formula & symmetry & functional & CBM effective mass [m0] \\
\hline
LiBi4Sb3O14 & C2/c & PBEsol & 0.69 \\
CsY₂TlTe₄ & P6̄m2 & r²SCAN & 0.56 \\